Computed values

When La2BI2 (space group P-3m1, no. 164) is calculated with DFT-PBE, the average volume per atom is 37 A^3/atom.